Compound	Symmetry	Case	Method	Remark	Result
TaNbBi2	Imm2	-	PET-OMAD-S (machine-learned potential)	-	lowest optical phonon at the zone centre (negative if imaginary) 82.50 cm⁻¹
InAlPSb	Pmm2	-	PBE0	-	calculated smallest direct gap 1.416 eV
Sr2HfTaO6	P4/mmm	-	GGA-PBE	-	density of states within about 0.2 eV of the Fermi level 0.209 states/eV per atom
GeSi3	R3m	0.5 GPa	GGA-PBE	-	change in volume -0.602 %
HgNb2	P63/mmc	using the MgNb2 cell parameters	GGA-PBEsol	-	mean distance to the nearest neighbour 2.740 Å; mean distance from the Hg site to its 11 nearest neighbours 2.914 Å
CaCdCl4	-	sheet, -3% in-plane uniaxial strain perpendicular to the shortest lattice vector	RPBE	-	calculated smallest direct gap 4.090 eV
Sn3GeSSe7	-	sheet	GGA-PBEsol	-	calculated band gap 0.46 eV
CdZn2Se3	P3m1	uniaxial strain ε = +1% along [11-20]	GGA-PBE	-	calculated band gap 0.69 eV
rhombohedral double perovskite Ba2BiTaO6	-	+1.6% equibiaxial strain in (0001)	SevenNet-0+D3(BJ) (machine-learned potential)	without LO-TO splitting	top optical phonon 737 cm⁻¹
SiGe11	P3m1	-	DFT-LDA	-	calculated band gap 0.00 eV
Li2TaNbO6	R3	-	WC	-	calculated smallest direct gap 3.416 eV
GaAlBN3	P3m1	4.5 GPa	GGA-PBE	-	volume 9.3 Å³ per atom